Calculated properties

Sr2Si (space group Pnma), P substitutional on Si, doped with 12.5% phosphorus
functional: PBEsol
lattice constant a: 7.930 angstrom
lattice constant b: 5.069 angstrom
c: 9.499 angstrom
average nearest-neighbor distance at the 9-coordinate dopant site: 3.360 angstrom
change in average atomic volume: -0.891 %

SnGe2O6 (space group C2)
functional: r2SCAN
lattice constant a: 9.161 angstrom
lattice constant b: 4.939 angstrom
c: 5.852 angstrom

HfZrC2 (space group R-3m)
functional: PBEsol
lattice constant a: 3.282 angstrom
c: 16.07 angstrom
crystallographic density Dx: 9.761 g cm⁻³
average nearest-neighbor distance: 2.317 angstrom
min. internuclear distance: 2.313 angstrom

Zr3Si3N8 (space group R3)
functional: r2SCAN
lattice constant a: 9.242 angstrom
c: 6.717 angstrom